DFT results

Task: estimate the r2SCAN+rVV10 result for MoW11S6Te18 (P31m).
Answer: lattice constant a 5.956 Å and lattice parameter c 27.66 Å